orthorhombic bismuth ferrite; r2SCAN+rVV10 (remark: not the ground state); energy of formation -1.47 eV per atom
orthorhombic MgNi2O4 (space group Cmcm), substitutional Ge impurity at the Ni site, 1 in 12; PBEsol; substitution energy -2.60 eV
cubic ScIrCoIn(110) (space group F-43m), 6.7 Å film; PET-OMat-S (machine-learned potential); surface energy 1.48 J/m²
MnAgIn2SeS3 (space group Cm); MACE-MPA-0 (machine-learned potential); energy of formation -0.45 eV per atom
tetragonal PdTeI(001) (space group P4_2/mmc), 11.2 Å film; r2SCAN; surface energy 0.14 J/m²
rhombohedral V2GaC(11-20) (space group R3m), 5.8 Å film; TM (remark: doubtful: it includes the strain energy of another functional's geometry); surface energy 3.12 J/m²
monoclinic AgTeI(110) (space group C2/m), 11.7 Å film; LDA (remark: doubtful); work function 5.63 eV
orthorhombic Mg2VO3 (space group Immm), neutral vacant O site (site 2 of 2), 48-atom cell; HSE06; theoretical widest gap near the Fermi level 3.569 eV; theoretical gap between filled and empty levels 3.569 eV; net spin moment of the cell 0.000 μB; largest spin moment on one atom 2.339 μB
Heusler Rh2CuSn (space group Fm-3m), (110) surface, 8.7 Å film; HSE06; theoretical band gap 0.00 eV
InAl3P2Sb2 (space group R3m), Sn substituting for Sb (next to 4 Al), 1 in 8; PBEsol (remark: doubtful: the moment doesn't fit the electron count, so bands are partly filled on this k-mesh); net spin moment of the cell 0.556 μB; largest spin moment on one atom 0.082 μB
NbPtSi (space group Pnma), (110) surface, 9.8 Å film; r2SCAN; surface energy 2.33 J/m²
hexagonal WCo5(10-10) (space group P-62m), 3.8 Å film; HSE06 (remark: doubtful: it includes the strain energy of another functional's geometry); surface energy 1.82 J/m²